Computed values

| Crystal | Symmetry | System | Functional | Remark | Surface energy [J/m2] |
|---|---|---|---|---|---|
| PbMgO3 | R3c | (10-10) surface | r2SCAN | - | 1.40 |
| Ag2ZnSnS4(112) surface | I-42m, tetragonal | - | r2SCAN+rVV10 | - | 0.64 |
| Cs2SiP2 | Ibam | (110) surface | r2SCAN | - | 0.14 |
| BaAl2H8(201) surface | P4/mnc, tetragonal | - | r2SCAN | - | 0.20 |
| Ti2NbAl5(114) surface | I4/mmm, tetragonal | - | r2SCAN | - | 1.60 |
| Fe4Ni5(107) surface | I4/mmm, tetragonal | - | r2SCAN | - | 2.42 |
| Co25Al4 | I-43m | (211) surface | r2SCAN | - | 2.33 |
| HgBiAs(010) surface | C2/m, monoclinic | - | r2SCAN+rVV10 | - | 0.47 |
| Ca5Ga2Sb6(120) surface | Pbam, orthorhombic | - | r2SCAN+rVV10 | perhaps lowered by a distortion | 0.79 |
| Ca3RuO6(11-3) surface | P2_1/c, monoclinic | - | r2SCAN | - | 0.98 |
| Sc3MgCo8(02-21) surface | R3m, rhombohedral | - | r2SCAN | - | 2.14 |
| C7H2N2S2F3 | P-1 | (110) surface | r2SCAN+rVV10 | - | 0.13 |
| BaSrMo2O6 | Fm-3m | (100) surface | r2SCAN | - | 1.33 |
| Zr3Fe4Sn4(001) surface | Pnma, orthorhombic | - | r2SCAN | - | 1.26 |
| Co10Ge3O16(10-14) surface | R-3m, rhombohedral | - | r2SCAN | - | 1.05 |
| TiCrAs(11-21) surface | P-62m, hexagonal | - | r2SCAN | - | 1.35 |
| ScAl2CON(0001) surface | R-3m, rhombohedral | - | r2SCAN | may be polar | 2.35 |
| CuZnTe2 | I-42d | (103) surface | r2SCAN+rVV10 | - | 0.53 |
| Li2BaTe2(0001) surface | P-3m1, trigonal | - | r2SCAN | - | 0.27 |
| VO2(100) surface | C2, monoclinic | - | r2SCAN | - | 0.82 |
| double perovskite Sr2CuTeO6(101) surface | - | - | r2SCAN | perhaps lowered by a distortion | 1.34 |
| MgZn2-type TiZn2(0001) surface | - | - | PBEsol | - | 1.83 |
| MnOs(001) surface | Pmma, orthorhombic | - | r2SCAN | - | 2.43 |
| C11H15BF2(012) surface | P-1, triclinic | - | r2SCAN+rVV10 | - | 0.13 |